When the initial uptake of tricarbonyl(trimethylenemethane)ruthenium after the inhibitor bis(dimethylamino)dimethylsilane (100 Pa; a layer with a one-molecule gap in each cell wherever it stays, which leaves SiOCH with none) on bare Ru(0001) versus methylated amorphous SiO2 (a model of SiOCH), with 2.8 Si-CH3 and 1.4 OH per nm² (precursor at 10 Pa) is calculated with transition-state theory on optB88-vdW//r²SCAN+rVV10 (no better than guessing on published processes) (remark: r2SCAN+rVV10 missed its lab check on sticking probabilities; first steps on ideal surfaces, not a film's selectivity; one patch of a glass that a learned potential made; the slab may have a lower form; this approach missed its lab check on selectivity; uptake on Ru(0001) may be too high; uptake on SiOCH may be too low), the log10(R_Ru(0001)/R_SiOCH) for uptake at 150 °C is 8.2.